[GGA-PBE] orthorhombic dicobalt silicide: net magnetic moment μ = 0.20 μB/atom
[HSE06+D3] CsGdZnTe3 in #63 (remark: in its own antiferromagnetic order): net magnetic moment μ = 0.00 μB/atom
[r2SCAN-L] Zr2Ga in #140: net magnetic moment μ = 0.00 μB/atom
[PBE0] Magnéli phase tetratitanium heptoxide: net magnetic moment μ = 0.09 μB/atom
[r2SCAN0] 1T-iron(II) iodide: net magnetic moment μ = 0.00 μB/atom
[vdW-DF-cx] Ba2Cu3O4Cl2 in #139: net magnetic moment μ = 0.07 μB/atom
[DFT-LDA] CeNi2Al3 in #191: net magnetic moment μ = 0.00 μB/atom
[revPBE+D3] TiMn2 Laves phase: net magnetic moment μ = 0.00 μB/atom